Simulation summary

| Formula | Symmetry | System | Theory | Result |
|---|---|---|---|---|
| HfSiN2O | Cc | - | HSE06@PBE | theoretical min. direct gap 5.024 eV |
| ZnH2O2 | - | sheet | DFT (LDA) | average in-plane Young's modulus of the sheet 49.45 N/m |